{"formula": "β-Mg2P2O7", "sg": "C2/m", "xc": "GGA-PBEsol", "lattice constant a [angstrom]": 6.470, "lattice constant b [angstrom]": 8.317, "lattice parameter c [angstrom]": 4.515, "ρ [g/cc]": 3.128, "mean NN distance [angstrom]": 1.631, "conventional-cell β [degrees]": 103.5, "experiment": "Mg2P2O7 (monoclinic, P21/c): density 3.058 g/cm³"}
{"formula": "CdZnS2", "sg": "P3m1", "case": "(11-20) surface, 7.9 Å film", "xc": "revPBE", "CBM depth below vacuum [eV]": 3.8}
{"formula": "tetragonal SiS2", "sg": "I-42d", "case": "neutral S-on-Si antisite, 24-atom cell", "xc": "GGA-PBE", "mean radial shift ⟨Δr⟩ of the defect's first neighbours (negative if inward) [angstrom]": 0.129, "maximum change in position of a host atom [angstrom]": 0.487}
{"formula": "BPS3O", "sg": "P1", "xc": "GGA-PBEsol", "mean nearest-neighbour (NN) distance of sulfur for a coordination number of 2 [angstrom]": 1.995}
{"formula": "VSeTe", "sg": "P-3m1", "xc": "PBE+D3(BJ)", "mean atomic volume [Å³ per atom]": 22}
{"formula": "BiNbC2", "sg": "R3m", "case": "sheet, 3 layers", "xc": "PBE+D3(BJ)", "computed bandgap [eV]": 0.0}
{"formula": "Ag4SO", "sg": "P-43m", "xc": "BLYP", "orientationally averaged effective hole mass (harmonic average) [m_e]": 0.729, "G_H [GPa]": 3.16, "VRH-averaged elastic modulus E [GPa]": 9.26, "elastic stiffness coefficient c11 [GPa]": 52.04, "elastic stiffness coefficient c12 [GPa]": 45.39, "elastic stiffness coefficient c44 [GPa]": 3.05}
{"formula": "Ti4CN3", "sg": "C2/m", "xc": "GGA-PBEsol", "E_f [eV per atom]": -1.7}